Compound & Space group & System & Method & Remark & Result \\
\hline
CuFe2S3 & Pnma & neutral H interstitial, 24-atom cell & r2SCAN & doubtful: the cells may be in different spin or electronic states, so their differences needn't come from the stated change & density of states within about 0.4 eV of the Fermi energy 0.519 states/eV per atom \\
Nb₂Ti₃C₂N₃ & I4/mmm, tetragonal & substitutional oxygen impurity at the nitrogen site (ON) (next to 2 Nb and 4 Ti), site fraction 1/15 & r2SCAN & - & density of states within about 0.4 eV of the Fermi energy 0.378 states/eV per atom \\
Au₂Nb & P6/mmm, hexagonal & substitutional iron impurity at the gold site (FeAu), site fraction 1/18 & PBEsol & - & density of states within about 0.4 eV of the Fermi energy 0.455 states/eV per atom; spin polarisation near the Fermi level -29.15 %; highest spin moment of any atom 1.953 μB \\
PtAlO4 & I41md & neutral Pt-on-Al antisite, 24-atom cell & HSE03+SOC & - & density of states within about 0.4 eV of the Fermi energy 0.309 states/eV per atom \\
Bi₂SnZn & I-42d, tetragonal & substitutional lead impurity at the tin site (PbSn), site fraction 1/8 & HSEsol & - & density of states within about 0.4 eV of the Fermi energy 0.090 states/eV per atom \\
HfPdGe & P31m & Bi substituting for Ge (next to 6 Hf and 3 Pd), 1 in 9 & PBEsol & - & density of states within about 0.4 eV of the Fermi energy 0.370 states/eV per atom \\
Ga₂ZnY & P4/mmm, tetragonal & - & PBEsol & - & density of states within about 0.4 eV of the Fermi energy 0.340 states/eV per atom \\
FeMn₃Y₂Si₄ & P-4m2, tetragonal & substitutional cobalt impurity at the iron site (CoFe), site fraction 1/4 & N12 & - & density of states within about 0.4 eV of the Fermi energy 0.668 states/eV per atom; spin polarisation near the Fermi level -13.46 %; highest spin moment of any atom 2.062 μB \\
A15 niobium-germanium & - & - & MS2 & - & density of states within about 0.4 eV of the Fermi energy 1.094 states/eV per atom \\
Ti₃Ta₅C₈ & C222, orthorhombic & neutral titanium-on-tantalum antisite defect (TiTa) (site 2 of 4), calculated in a cell of 32 atoms & r2SCAN+SOC & - & density of states within about 0.4 eV of the Fermi energy 0.285 states/eV per atom \\
alpha-protactinium & - & substitutional yttrium (YPa), site fraction 1/32 & HSE06 & - & density of states within about 0.4 eV of the Fermi energy 1.398 states/eV per atom \\
TaWIr6 & P-6m2 & - & r2SCAN+SOC & - & density of states within about 0.4 eV of the Fermi energy 0.428 states/eV per atom \\
Al₆Ba₅ & P-6m2, hexagonal & substitutional potassium impurity at the barium site (KBa) (5-fold site), site fraction 1/15 & r2SCAN & - & density of states within about 0.4 eV of the Fermi energy 0.616 states/eV per atom \\
tetragonal V₂ZnO₄ & - & substitutional molybdenum impurity at the vanadium site (Mo_V), site fraction 1/8 & HSE06 & doubtful: the cell isn't fully relaxed & density of states within about 0.4 eV of the Fermi energy 0.001 states/eV per atom; net spin magnetisation per cell 1 μB; highest spin moment of any atom 1.816 μB \\
Pt₈V & I4/mmm, tetragonal & substitutional lithium impurity at the platinum site (Li_Pt) (next to 10 Pt and 2 V), site fraction 1/24 & PBEsol & - & density of states within about 0.4 eV of the Fermi energy 0.892 states/eV per atom \\
ordered NbW₀.₅Mo₀.₅ & P4/mmm, tetragonal & neutral niobium vacancy (VNb), calculated in a cell of 32 atoms & rev-vdW-DF2 & - & density of states within about 0.4 eV of the Fermi energy 0.755 states/eV per atom \\
Al₃V₂ & C2/m, monoclinic & - & PBEsol & - & density of states within about 0.4 eV of the Fermi energy 0.506 states/eV per atom \\
SnSi₃CGe₃ & Pmm2, orthorhombic & neutral germanium vacancy (VGe) (next to 2 Si and 2 Sn), calculated in a cell of 32 atoms & HSE06 & - & density of states within about 0.4 eV of the Fermi energy 0.134 states/eV per atom \\
ordered Ta₀.₂₅Nb₀.₇₅C & Pm-3m, cubic & neutral niobium vacancy (VNb), calculated in a cell of 32 atoms & LAK & - & density of states within about 0.4 eV of the Fermi energy 0.325 states/eV per atom \\
Mn₃Si₂ & R-3m, rhombohedral & - & r2SCAN & - & density of states within about 0.4 eV of the Fermi energy 0.593 states/eV per atom; spin polarisation near the Fermi level -43.10 %; highest spin moment of any atom 2.673 μB \\
LaFe2Si & R3m & neutral Si-on-Fe antisite (site 1 of 2), 32-atom cell & MGGAC & - & density of states within about 0.4 eV of the Fermi energy 0.693 states/eV per atom; spin polarisation near the Fermi level -32.00 %; highest spin moment of any atom 2.630 μB \\
MnFe8Pt2Pd & Pm & - & WC & not the ground state & density of states within about 0.4 eV of the Fermi energy 1.079 states/eV per atom; spin polarisation near the Fermi level -42.54 %; highest spin moment of any atom 3.234 μB \\
MgRhSi2 & Cmcm & neutral Si vacancy, 32-atom cell & r2SCAN & - & density of states within about 0.4 eV of the Fermi energy 0.273 states/eV per atom \\
Pd₂LaMg₁₀ & Fmmm, orthorhombic & substitutional barium impurity at the lanthanum site (BaLa), site fraction 1/4 & r2SCAN & - & density of states within about 0.4 eV of the Fermi energy 0.484 states/eV per atom \\
RuNiCu4 & P4/mmm & - & PBEsol & - & density of states within about 0.4 eV of the Fermi energy 0.822 states/eV per atom \\
In₂Au₂Pd₃ & R-3m, rhombohedral & - & optB88-vdW & - & density of states within about 0.4 eV of the Fermi energy 0.341 states/eV per atom \\
MoW₃Ta₃ & R3m, rhombohedral & neutral tantalum vacancy (VTa) (next to 2 Ta and 6 W), calculated in a cell of 28 atoms & HSE06 & - & density of states within about 0.4 eV of the Fermi energy 0.560 states/eV per atom \\
Pt₅Rh₂Ru₇ & P3m1, trigonal & substitutional gold impurity at the platinum site (AuPt) (site 2 of 5), with 20% gold & LDA+SOC & - & density of states within about 0.4 eV of the Fermi energy 1.151 states/eV per atom \\
BiAsSe & Pnma & Te substituting for As, 1 in 8 & HSE06 & - & density of states within about 0.4 eV of the Fermi energy 0.165 states/eV per atom \\
Ga₃B₂P₃Sb₂ & R3m, rhombohedral & substitutional aluminum impurity at the gallium site (AlGa) (next to 3 P), with 8.33% aluminum & MS-B86bl & doubtful: differences from other cells or methods may come from unequal k-meshes, smearings or other settings & density of states within about 0.4 eV of the Fermi energy 0.118 states/eV per atom \\
cadmium oxide & Fm-3m, cubic & - & PBEsol & - & density of states within about 0.4 eV of the Fermi energy 0.270 states/eV per atom \\
Cr₃Cu₂SbS₈ & R-3m, rhombohedral & neutral copper vacancy (VCu), calculated in a cell of 28 atoms & HSE06 & - & density of states within about 0.4 eV of the Fermi energy 0.227 states/eV per atom; spin polarisation near the Fermi level 53.14 %; net spin magnetisation per cell 17.07 μB; highest spin moment of any atom 2.962 μB \\